At the DFT-PBEsol level, Ti2GaN in P63/mmc (+2.25% uniaxial strain along [0001]) shows a cell volume per atom of 12.8 Å³ per atom.

According to DFT (LDA), intermetallic Co7Cu in Fm-3m has a formation enthalpy of 0.08 eV atom⁻¹.

At the PBEsol+DMFT level, intermetallic Pt4CoNi in P4/nmm ([110], [001] shear strain component = +1.5%) shows a largest paramagnetic-state d-shell local moment at long times of 1.335 Bohr magnetons, a largest instantaneous d-shell magnetic moment of 1.807 Bohr magnetons and a mass enhancement factor of 2.102.

At the DFT-PBEsol level, intermetallic Mn2Pd3Al in P4mm shows a formation enthalpy of -0.26 eV atom⁻¹.

According to DFT-PBEsol, Na2LiCu3C6 in R32 has a cell volume per atom of 18.5 Å³ per atom.

At the DFT-PBEsol level, Nb6MnMg in Pm-3 shows a cell volume per atom of 16.7 Å³ per atom.

At the DFT-HSE06 level, intermetallic PtCu5Al4 in P3m1 ((0001) plane strained biaxially by -2.4%) shows a mean density of states in a window of roughly ±0.2 eV centred on E_F of 0.317 states/eV per atom, an energy difference ΔE with respect to the unstrained lattice of 13.30 meV/atom and a mean in-plane stress (negative in compression) of -6.361 GPa.

According to OFR2, Au5K7O16Sb4 in P2 (remark: doubtful: it includes the strain energy of another functional's geometry) has a formation enthalpy of -1.22 eV atom⁻¹.